Crystal; Space group; Method; D(E) averaged from about 0.4 eV below to about 0.4 eV above EF [states/eV per atom]; Degree of spin polarisation around EF [%]; max. atomic spin moment ms [μB]
Hf6MnAs2; P31m; r2SCAN; 0.611; -5.51; 1.981